Simulation summary

Formula; Symmetry; System; Functional; Remark; Result
β-Si3N4(0001) surface with 6.0 NH2 and 6.0 NH groups per nm²; -; "surface N atom (bonded to 2 H and Si, and to N of the adsorbate; level with the adsorbate-free surface's top heavy atom) beside intact adsorbed NH, surface coverage 0.67 nm⁻²"; r2SCAN+rVV10; at best metastable, as a reacted form is lower; "length of the shortest nitrogen–hydrogen bond 1.02 Å; maximum N–H bond length 1.03 Å; r(N-Si) 1.85 Å; surface–adsorbate N–N bond distance 1.46 Å"
TiN(001)/m-HfO2(010)/TiN(001) (+3.7 O/nm²); -; "added O atom (bonded to 5 Ti at 2.10 to 2.24 Å; in the electrode's outer plane) at O on N's site (in the electrode's outer plane) in a stack"; LAK ΔSCF on r2SCAN geometries; "atoms' shifts narrowly missed their lab check; one small model of the interface; the shift's zero is unsure by a few tenths of an eV"; O 1s core-level binding-energy shift ΔEB from the mean peak position 3 to 5.5 Å from the metal in monoclinic HfO2(010) with the defect absent -0.23 eV
quartz (silica); #154; Cu interstitial neighboring B replacing Si, charge -1, spin 1/2, about C2 symmetry, nucleus: O with 1 B at 1.51 Å, 1 Si at 1.61 Å and 1 Cu at 2.07 Å, 2.07 Å from the atom with the most spin, mean of 2 alike; r2SCAN on HSE06 geometries; "this charge is never the stable one; in a test radical the isotropic part was over 25% off the all-electron value"; "a_iso(¹⁷O) -13.9 MHz; uniaxial hyperfine constant b of the oxygen-17 nucleus (A∥ = a + 2b) -2.45 MHz"
S diffusion along the Σ5 (210)[001] symmetric tilt grain boundary in fcc Ag; -; -; PBEsol; "the same calculation in r2SCAN missed its lab check; may depend on the cell's width"; "activation energy for diffusion along [001] (including any defect formation energy) 0.74 eV; activation energy in the easiest direction minus the bulk value -0.74 eV; activation energy in the easiest direction minus the bulk value, plus the segregation energy -1.39 eV"
Sb-doped SiGe (F-43m, 3.7×10²⁰ cm⁻³, 1.56% of Ge sites substituted); -; ordered alloy phase, periodic dopants in the neutral charge state, undoped r2SCAN lattice vectors, spin-orbit effects omitted; r²SCAN; not checked against measurements; "band velocity at the Fermi surface normalized to the undoped band's (corrected for the dopant array's band folding) 1; unfolded-band spectral weight at kF 97 %; site-projected band weight on Sb (Fermi surface) 3.2 %; percentage contribution of the replaced atom to the undoped band at the Fermi level 0.8 %"
gas-phase dissociative ionization e⁻ + TiCl(OMe)3 → Ti(OMe)3⁺ + Cl + 2 e⁻; -; -; PBE0-D3(BJ)//ωB97X-D3(BJ); not checked against measurements; thermodynamic threshold (T = 0 K) 10.88 eV
Cu2O(100) with a bridging OH density of 5.6 nm⁻², as a model of the native oxide on Cu; -; reaction butanal → C4H7O* + H* (as an enolate), surface cell area 1.43 nm²; r2SCAN+rVV10; "this method missed its lab check on barriers; a lower path may exist"; "energy barrier with respect to the adsorbed state 1.44 eV; transition-state energy referenced to the reactants at infinite separation 0.70 eV"
clean (100)-oriented TiN surface; -; reaction TiI4 → TiI3* + I*, lateral cell area 1.16 nm², under 10 Pa of gas; transition-state theory on optB88-vdW//r2SCAN+rVV10; r2SCAN+rVV10 missed its lab check on sticking probabilities; "kB T² d ln k/dT for the reaction from the adsorbed state at 250 °C 0.71 eV; log10 of the first-order rate constant for reaction of the adsorbed species, in s⁻¹, at 250 °C 6.2; log10 of the reverse rate constant in s⁻¹ at 250 °C 11.8; log₁₀ of the forward reaction rate per surface site (s⁻¹) at 250 °C, back reaction ignored 4.0"
carbon; #227; slip by 1/6[11-2] on the (111) plane, glide set, 3% normal extension of the slip plane, enthalpy-type fault energy at the fixed normal stress this strain produces; PBEsol on r2SCAN geometries; not checked against measurements; "γus (normal relaxation only) 5309 mJ/m²; generalised stacking fault energy at complete slip, with relaxation restricted to the normal direction 76.6 mJ/m²"
gas-phase dissociative electron attachment e⁻ + AcOnBu → CH3CH2CH2CH2O + CH3CO⁻; -; parent molecule: butyl acetate; r2SCAN-D4//ωB97X-D3(BJ); not checked against measurements; thermodynamic threshold (T = 0 K) 3.72 eV
NbAs; I41md; free-standing 1.77 nm thick (001) film, 12 atomic layers, unlike faces with the top one Nb-terminated, with 8.3 N atoms/nm² adsorbed in an ordered layer on the top face, 300 K, current along the less conductive in-plane <100> axis; PBEsol + non-self-consistent spin-orbit coupling on rescaled r2SCAN geometries; not checked against measurements; "width-normalized ballistic conductance at ΔEF = -0.2 eV 9.23 G₀/nm; width-normalized ballistic conductance at ΔEF = -0.1 eV 8.28 G₀/nm; width-normalized ballistic conductance at ΔEF = +0.1 eV 5.12 G₀/nm; width-normalized ballistic conductance at ΔEF = +0.2 eV 3.87 G₀/nm"
β-gallium oxide; #12; Ni replacing Ga, on Ga bonded to 6 O at 2.00 Å on average, magnetization 1 μB per cell at charge 0 and 2 μB per cell at charge -1; HISS + one-dimensional multiphonon theory with HSE06 coupling; "a lower electronic state was found; the host also self-traps holes; from an extrapolated curve; other routes probably dominate; such values missed their lab check badly, and real capture can be far faster"; σp (direct multiphonon, 300 K, q = -1) 1.8e-15 cm²
reaction HF + SiH(OH)(SiH3)(OSiH3) → SiF(OH)(SiH3)(OSiH3) + H2 in aqueous solution; -; pure water as a continuum only, non-dissociated solutes at 1 mol/L; ωB97M-V/C-PCM//B3LYP-D4; checked against only a few measurements; ΔrG(25 °C) -132.3 kJ mol⁻¹
gas-phase reaction Sn(tBu)(NMe2)3 → SnH(NMe2)3 + Me2C=CH2; -; -; transition-state theory on r2SCAN-D4//PBE0-D3(BJ); not checked against measurements; "lg(k∞/s⁻¹) at T = 200 °C -17.9; lg(k∞/s⁻¹) at T = 300 °C -12.4; lg(k∞/s⁻¹) at T = 400 °C -8.5"
release of one mole of GaBr3 gas from 1/2 mol of crystalline Ga2Br6; -; P21/c phase, molecular solid, 2 formula units in each primitive cell; PBE0-D4//rev-vdW-DF2; the same calculation in rev-vdW-DF2 missed its lab check on differences between like compounds; "magnitude of the static lattice energy (vibrations neglected) 107.4 kJ mol⁻¹; molar enthalpy of sublimation at T = 298 K 102.5 kJ mol⁻¹"
AlN(10-10) with coadsorbed NH2 and H, one on each first-layer Al and N atom, respectively; -; "Al atom (in AlBr2; bonded to 2 Br, and to 3 N of the surface) of the adsorbed product of the step N-H* + AlBr3 → N-AlBr2* + HBr, surface coverage 1.08 nm⁻²"; HSE06 ΔSCF on r2SCAN+rVV10 geometries; "its lab check passed, but had no case like this; the product may have lower forms"; XPS chemical shift of Al 2p3/2 from the substrate component 1.25 eV
cleavage of free ReO3(NH2)⁺ into ReO2(NH2) and O with the charge retained on the O fragment; -; -; ωB97M-V//ωB97X-D3(BJ); not checked against measurements; D(0 K) 8.49 eV
amorphous multicomponent oxide with In, Ga and Zn cations in a mole ratio of 3:2:1; -; "O atom (bonded to 3 In; 2.86 Å from the defect) at an O vacancy (charge +2; the missing O was bonded to 2 In and 1 Ga; nearest metals In at 2.2 Å, Ga at 2.3 Å, In at 2.6 Å, In at 3.0 Å and Ga at 3.4 Å)"; LAK on r2SCAN geometries; "such values missed their lab check; a learned potential made the glass"; ¹⁷O C_Q 4.86 MHz
adatom of Au on free-standing puckered monolayer GeS; -; -; r2SCAN+rVV10; such values missed their lab check; "trap level Et − Ev (1+/0) 0.76 eV; trap depth Ec − Et (1+/0) 1.22 eV; vacuum-aligned ε(+1/0) -4.58 eV; trap level Et − Ev (0/1−) 1.32 eV; trap depth Ec − Et (0/1−) 0.66 eV; vacuum-aligned ε(0/-1) -4.01 eV"
gas-phase reaction HfF4(thf) → HfF4 + THF; -; thf: tetrahydrofuran; a collision-limit estimate on r2SCAN-D4//PBE0-D3(BJ); not checked against measurements; "log10 of the upper-bound first-order rate constant (s⁻¹) in the high-pressure limit at 200 °C 6.8; log10 of the upper-bound first-order rate constant (s⁻¹) in the high-pressure limit at 300 °C 8.6; log10 of the upper-bound first-order rate constant (s⁻¹) in the high-pressure limit at 400 °C 9.9"
otherwise H-terminated Si(110); -; "band of the Si-Si stretch of SiH3 bonded to Si (mixed with the motion of the slab's own bonds; Si-Si stretch of SiH2 bonded to two Si; one mode per cell) at the reacting site before the step Si2H5* → SiH* + SiH4(g) (at two bonded surface atoms (Si-Si2H5 and Si-H)), 1.3 nm² surface cell"; r2SCAN+rVV10; less sure, as it couples to atoms that were held; participation of the named motion in the band 52 %
an O vacancy holding one H in amorphous InGaZnO4 of low density (4.75 g/cm³); -; charge -1, with H bonded to Ga at 1.59 Å, Ga at 2.18 Å, In at 2.37 Å, and 2.50 Å from the nearest O; r²SCAN; "a learned potential made the glass; this method's wavenumbers just missed their lab check"; "ω_max of H (harmonic) 1787 cm-1; Bader charge on H -0.47 e"
anatase TiO2 with 4 interstitial H and 1 Ti vacancy in 16 formula units; -; most stable of the configurations tested, unstressed P-4 structure, axes as in ideal anatase with a ≤ b; r2SCAN+rVV10; this method missed its lab check; "frequency of the a-polarised soft phonon 232 cm-1; b-axis soft-mode frequency 232 cm-1; soft-mode frequency along the c axis 338 cm-1; Δε_soft/ε_ion along a 0.17; relative contribution of the soft mode to the lattice dielectric constant along b 0.17; ratio of the soft-mode dielectric strength to the ionic permittivity along c 0.66"
gas-phase dissociation GaMe(OSiMe3)⁻ → Ga(OSiMe3) + CH3⁻; -; -; ωB97M-V//ωB97X-D3(BJ); not checked against measurements; D(0 K) 2.32 eV